Simulation summary

According to rev-vdW-DF2, orthorhombic PtFe5 in Cmmm, no. 65 has a DOS within ~0.2 eV of E_F of 0.674 states/eV per atom, a near-E_F spin polarization of -47.80 % and a largest local magnetic moment (spin contribution) of 2.666 μ_B.